DFT results

At the HSE06 level, C on Si's site next to F on C's site in 4H-SiC in P63mc (4H polytype, charge +2, spin 1/2, on the hexagonal site of Si and the quasi-cubic site of C, about Cs symmetry, nucleus: Si with 4 C at 1.89 to 1.97 Å, 3.16 Å from the atom with the most spin) (remark: the isotropic part lacks core polarization) shows a weakest principal silicon-29 hyperfine coupling of -117 MHz, a ²⁹Si principal hyperfine coupling constant (intermediate in magnitude) of -117 MHz and a largest-magnitude principal component of A(²⁹Si) of -133 MHz.